Simulation summary

We ran r2SCAN+rVV10 on one triplet O2 molecule in organosilicate glass (SiCOH) with CH3/Si = 2/3 (Si₂₇C₁₈O₄₅H₅₄ model) (at the minimum-energy site of one simulation cell, centre 2.36 Å from the closest atom of the guest-free glass, closest contact O···H = 2.52 Å) (remark: not checked against measurements; the glass is a bond-switching model; the search can miss sites where the gas takes an electron or reacts) and found that its solution energy (from the free gas, negative if bound) is -0.22 eV and its zero-point correction to the solution energy is 0.03 eV.
We ran RPBE on rescaled r2SCAN geometries on interstitial O in Ir in Fm-3m (most stable site, O next to 4 Ir, O taken from H2O with release of H2) (remark: the same calculation in r2SCAN missed its lab check on heats of solution) and found that its solution energy (without zero-point energy) is 4.95 eV and its solution energy (with zero-point energy from r2SCAN) is 4.79 eV.
We ran r2SCAN+rVV10 on rescaled r2SCAN geometries on one N atom captured by the Ti monovacancy in SiTi in Pnma (N coordination: 2 Si + 3 Ti, vacancy E_f included, N ref.: NH₃ with H₂ evolved, Ti ref.: pure element) (remark: not checked against measurements) and found that its solution energy (without zero-point energy) is 4.22 eV and its solution energy (with zero-point energy from r2SCAN) is 3.78 eV.
We ran HSE06 on r2SCAN geometries on an extra Cu atom in amorphous Zn2SiO4 (charge -1, Fermi level at mid-gap, mean over cells' lowest sites) (remark: not checked against measurements; a learned potential made the glass) and found that its solution energy (against a free Cu atom) is 0.04 eV.
When one Ne atom in Si₃N₄ (amorphous) (at the minimum-energy site of one simulation cell, centre 2.35 Å from the closest atom of the guest-free glass, closest contact Ne···N = 2.45 Å) is calculated with r2SCAN on r2SCAN+rVV10 geometries (remark: not checked against measurements; a learned potential made the glass), the solution energy (from the free gas, negative if bound) is 0.68 eV.
We ran rev-vdW-DF2 on r2SCAN+rVV10 geometries on one Cl2 molecule in amorphous hydrogenated silicon carbide (a-SiC:H) containing 42 at.% hydrogen (Si₄₀C₄₄H₆₀ model) (at the minimum-energy site of one simulation cell, centre 2.17 Å from the closest atom of the guest-free glass, closest contact Cl···H = 1.90 Å) (remark: not checked against measurements; the glass is a bond-switching model; for the intact gas, which may also react with the glass) and found that its solution energy (from the free gas, negative if bound) is -0.25 eV.
We ran PBEsol on r2SCAN geometries on an extra Cd atom in fluorosilicate glass (SiOF) with 7% F (charge 0, mean over cells' lowest sites) (remark: not checked against measurements; the glass is a bond-switching model) and found that its solution energy (against bulk Cd) is 1.22 eV and its solution energy (against a free Cd atom) is 0.02 eV.
We ran PBEsol on r2SCAN geometries on interstitially incorporated Zn in amorphous MgAl₂O₄ (q = +1, midgap Fermi level, mean over the most stable site in each supercell) (remark: not checked against measurements; a learned potential made the glass) and found that its solution energy (against bulk Zn) is 1.39 eV and its solution energy (against a free Zn atom) is -0.19 eV.
When tungsten incorporated on the vanadium sublattice in NV in P6̄m2 (rich limits from the elemental reference phases or the onset of spontaneous vacancy formation, neglecting secondary compound phases) is calculated with optB86b-vdW on r2SCAN geometries (remark: not checked against measurements), the solution energy (V-rich, W from bulk W) is 1.24 eV and the solution energy (N-rich, W from bulk W) is -1.50 eV.
When nickel incorporated on the tungsten sublattice in NW in Pm3̄m (rich limits from the elemental reference phases or the onset of spontaneous vacancy formation, neglecting secondary compound phases) is calculated with r²SCAN (remark: not checked against measurements), the solution energy (W-rich, Ni from bulk Ni) is 2.27 eV and the solution energy (N-rich, Ni from bulk Ni) is 1.31 eV.
We ran PBE0-D3(BJ) on r2SCAN+rVV10 geometries on one Cl2 molecule in organosilicate glass (SiCOH) with CH2 as a quarter of its bridges (modelled as Si32C16O48H32) (at one cell's lowest site, centred 3.21 Å from the nearest atom of the undisturbed glass, closest contact Cl to O 2.70 Å) (remark: not checked against measurements; the glass is a bond-switching model; for the intact gas, which may also react with the glass) and found that its solution energy (from the free gas, negative if bound) is -0.57 eV.
When molybdenum incorporated on the silicon sublattice in NiSi in Pnma is calculated with optB86b-vdW on r2SCAN geometries (remark: not checked against measurements), the solution energy (against bulk Mo and bulk Si) is 2.80 eV.
When one Ne atom in Si₄O₅N₂ (amorphous) (at the minimum-energy site of one simulation cell, centre 2.85 Å from the closest atom of the guest-free glass, closest contact Ne···O = 2.87 Å) is calculated with rev-vdW-DF2 on r2SCAN+rVV10 geometries (remark: not checked against measurements; a learned potential made the glass), the solution energy (from the free gas, negative if bound) is -0.09 eV.
When copper incorporated on the nitrogen sublattice in AlNTi₂ in P6₃/mmc is calculated with RPBE on r2SCAN geometries (remark: not checked against measurements), the solution energy (against bulk Cu and N2) is 6.68 eV.
We ran RPBE on r2SCAN geometries on Pt on Si's site in TiSi2 in Fddd (rich limits set by the pure elements or spontaneous vacancies, ignoring other compounds) (remark: not checked against measurements) and found that its solution energy (Ti-rich, Pt from bulk Pt) is -0.17 eV and its solution energy (Si-rich, Pt from bulk Pt) is 0.61 eV.
When interstitial ruthenium in AlCV₂ in P6₃/mmc is calculated with PBEsol on r2SCAN geometries (remark: not checked against measurements), the solution energy (against bulk Ru) is 3.08 eV.
When interstitially incorporated Cu in amorphous TeO₂ (q = 0, ensemble mean over amorphous models, lowest-energy site in each) is calculated with r2SCAN+rVV10 on r2SCAN geometries (remark: not checked against measurements; a learned potential made the glass), the solution energy (against bulk Cu) is 0.83 eV and the solution energy (against a free Cu atom) is -3.30 eV.
When molybdenum incorporated on the aluminum sublattice in AlCTi₂ in P6₃/mmc is calculated with r²SCAN (remark: not checked against measurements), the solution energy (against bulk Mo and bulk Al) is 2.11 eV.
We ran PBEsol on r2SCAN geometries on interstitially incorporated K in amorphous In₂O₃ (q = +1, midgap Fermi level, mean over the most stable site in each supercell) (remark: not checked against measurements; a learned potential made the glass) and found that its solution energy (against bulk K) is -1.76 eV and its solution energy (against a free K atom) is -2.69 eV.
We ran RPBE on rescaled r2SCAN geometries on interstitial S in CuAl2 in I4/mcm (most stable site, S next to 4 Al, S taken from S2 gas) (remark: not checked against measurements) and found that its solution energy (without zero-point energy) is -0.05 eV and its solution energy (with zero-point energy from r2SCAN) is -0.02 eV.
We ran PBEsol on r2SCAN geometries on an extra Li atom in organosilicate glass (SiCOH) with one methyl group to three Si (q = +1, midgap Fermi level, mean over the most stable site in each supercell) (remark: not checked against measurements; the glass is a bond-switching model) and found that its solution energy (against bulk Li) is -1.41 eV and its solution energy (against a free Li atom) is -3.09 eV.
When W on Nb's site in Nb2N in P-31m is calculated with PBEsol on r2SCAN geometries (remark: not checked against measurements), the solution energy (against bulk W and bulk Nb) is 1.21 eV.
When interstitially incorporated Mo in amorphous GeO₂ (q = +2, midgap Fermi level, mean over the most stable site in each supercell) is calculated with DD-PBE0 on r2SCAN geometries (remark: not checked against measurements; a learned potential made the glass; this method may prefer other sites), the solution energy (against a free Mo atom) is -5.44 eV.
When one O atom captured by the Al monovacancy in AlIr in Pm3̄m (4 Al and 1 Ir around O, one Ir hop giving V_Ir + Ir_Al, vacancy E_f included, relative to O in O₂(g) and removed Al in its elemental phase) is calculated with RPBE on rescaled r2SCAN geometries (remark: not checked against measurements; the real crystal is probably full of vacancies, unlike this ideal one), the solution energy (without zero-point energy) is 1.91 eV and the solution energy (with zero-point energy from r2SCAN) is 1.94 eV.